DFT results

Q³ α-cristobalite SiO2(101) surface (4.9 SiOH nm⁻²), gain peak (mostly the rock of CH3 bonded to N) in the infrared difference spectrum (after less before, reacting groups only, field normal to the surface, 20 cm-1 line width) of the step Hf-O-H* + Hf(NMe2)4 → Hf-O-Hf(NMe2)3* + HNMe2 (earlier: HfCl4 binds at O-H and loses Cl as HCl, then H2O replaces the grafted group's Cl with OH, releasing HCl (three times)), cell area 1.6 nm² by r2SCAN+rVV10 (remark: such values missed their lab check in r2SCAN+rVV10; the product may have lower forms) => harmonic vibrational wavenumber ν̃ 1281 cm⁻¹
hydroxylated (-111)-oriented monoclinic HfO2 surface with 2.3 × 10¹⁴ terminal and 2.3 × 10¹⁴ bridging OH per cm², band of the bend of OH bonded to Hf and Zr (the higher in wavenumber of 2 such; one mode per cell) at the reacting site after the step O-H* + ZrCl4 → O-ZrCl3* + HCl, cell area 1.3 nm² by r2SCAN+rVV10 (remark: such values missed their lab check in r2SCAN+rVV10; the product may have lower forms) => harmonic vibrational wavenumber ν̃ 777 cm⁻¹
otherwise clean Si(001)-2×1, band of the Si-H stretch of SiH bonded to two Si and Sn (one mode per cell) at the reacting site before the step H* + H* → H2(g) (at the two atoms of one dimer (Si-H and Sn-H)), 2.4 nm² cell by DFT-PBEsol => harmonic vibrational wavenumber ν̃ 2095 cm⁻¹
bare (110)-oriented Mo, band of the antisymmetric deformation of CH3 bonded to Al (2 modes per cell) at the reacting site after the step AlMe2(OiPr) → AlMe(OiPr)* + Me*, cell area 1.1 nm² by rev-vdW-DF2 (remark: such values missed their lab check in r2SCAN+rVV10; the product may have lower forms) => intensity-weighted average harmonic wavenumber 1390 cm⁻¹
diamond-cubic germanium (space group Fd-3m, no. 227), (Si_Ge–N_Ge) defect complex, at the measured lattice, charge -1, Cs symmetry, local vibrational mode: the 2nd highest of 5 by DFT-HSE06 => harmonic frequency calculated in the 64-atom host supercell with one k-point 520 cm⁻¹
amorphous InGaZnO4 with 6.9 OH per nm², band of the symmetric C-H stretch of CH3 bonded to C (3 modes per cell) at the reacting site before the step O-SiH2(NHtBu)* + H2O → O-SiH2(OH)* + tBuNH2 (earlier: SiH2(NHtBu)2 binds at O-H and loses NHtBu as tBuNH2), 1.2 nm² cell by DFT-PBEsol (remark: such values missed their lab check in r2SCAN+rVV10; one small patch, and a learned potential made the glass) => intensity-weighted average harmonic wavenumber 2933 cm⁻¹
α-gallium(III) nitride, point defect Na_Ga, charge -1, Cs but nearly C3v symmetry, local vibrational mode: the highest of 8, mostly of atoms other than the defect's Na by HSE06 at r2SCAN's lattice (remark: may lie within the host's longitudinal optical band) => ω_harm 778 cm⁻¹